Within rev-vdW-DF2, OC(O)CFO(ads) on Ir(100) is found to have a shortest adsorbate-to-substrate O–Ir bond distance of 2.07 Å, a longest intra-adsorbate O-C bond length of 1.27 Å, a C-C bond length of the adsorbed species of 1.53 Å and a d(C–F) in the adsorbate of 1.35 Å.